Calculated properties

Zr2TiSnS2Se6 (space group P1)
functional: r²SCAN+D3(BJ)
remark: doubtful: it includes the strain energy of another functional's geometry
alloy formation enthalpy from the Cm parent compounds ZrSnSSe3 and ZrTiSSe3: 9.346 meV per atom